First-principles data

Task: estimate the HSE result for Sn<sub>4</sub>AuK<sub>3</sub> in #59.
Answer: calculated band gap 0.80 eV